Calculated properties

Calculations on a free-standing 0.8 nm diameter [0001] nanowire of ruthenium (Ru) (#194) (16 atoms per repeat) with PBEsol on rescaled r2SCAN geometries (remark: not checked against measurements) yield a formation energy per atom relative to the parent bulk crystal at 0 K of 1.601 eV per atom and an excess energy per unit nominal surface area at 0 K of 3.85 J/m².

Calculations on a free-standing 0.52 nm thick (100) film of TaAs (I41md) (3 atomic layers) with PBEsol on rescaled r2SCAN geometries (remark: not checked against measurements) yield a formation energy per atom relative to the parent bulk crystal at 0 K of 1.079 eV per atom and an excess energy per unit nominal surface area at 0 K of 2.60 J/m².

Calculations on a free-standing 0.47 nm diameter [110] nanowire of scandium trialuminide (Al3Sc) (#221) (6 atoms per repeat, as Al4Sc2) with RPBE on rescaled r2SCAN geometries (remark: not checked against measurements) yield an excess energy with respect to bulk at 0 K with metallic scandium as the reference for surplus atoms of 1.248 eV per atom and an E_excess/A_nominal at 0 K (surplus atoms vs. metallic Sc) of 1.36 J/m².

Calculations on a free-standing 0.19 nm thick (100) film of iridium (Ir) (#225) (1 atomic layer) with RPBE on rescaled r2SCAN geometries (remark: not checked against measurements; the relaxation wasn't fully converged) yield a formation energy per atom relative to the parent bulk crystal at 0 K of 2.644 eV per atom and an excess energy per unit nominal surface area at 0 K of 2.80 J/m².

With DFT-r2SCAN, we obtain for a free-standing 1.03 nm thick (110) film of PtAl (#198) (18 atomic layers, both faces Al-terminated and cut 0.65 Å above the next Al/Pt layer) (remark: not checked against measurements) a formation energy per atom relative to the parent bulk crystal at 0 K of 0.332 eV per atom and an excess energy per unit nominal surface area at 0 K of 1.90 J/m².

Calculations on a free-standing 0.75 nm thick (101) film of dimolybdenum nitride (Mo2N) (#141) (12 atomic layers, both faces Mo-terminated and cut 0.94 Å above the next Mo/N layer) with PBEsol on rescaled r2SCAN geometries (remark: not checked against measurements) yield a formation energy per atom relative to the parent bulk crystal at 0 K of 0.606 eV per atom and an excess energy per unit nominal surface area at 0 K of 3.08 J/m².

Calculations on a free-standing 1.52 nm diameter [100] nanowire of Ta (Im-3m) (33 atoms per repeat) with RPBE on rescaled r2SCAN geometries (remark: not checked against measurements) yield a formation energy per atom relative to the parent bulk crystal at 0 K of 0.718 eV per atom and an excess energy per unit nominal surface area at 0 K of 2.36 J/m².

Calculations on a free-standing 0.68 nm thick (110) film of molybdenum disilicide (MoSi2) (#139) (3 atomic layers) with DFT-r2SCAN (remark: not checked against measurements) yield a formation energy per atom relative to the parent bulk crystal at 0 K of 0.559 eV per atom and an excess energy per unit nominal surface area at 0 K of 2.28 J/m².